Calculated properties

When ZrTa2C3 (space group #12) (Immm order) is calculated with PET-MAD-S 1.6 (machine-learned potential), the mean atomic volume is 12 Å3/atom.